We ran rVV10 on β′-Mg9Si5 and found that its density of states within about 0.4 eV of the Fermi level is 0.119 states/eV per atom.
When corundum-type titanium(III) oxide in R-3c, No. 167 is calculated with GFN1-xTB (tight binding), the density of states within about 0.4 eV of the Fermi level is 1.627 states/eV per atom.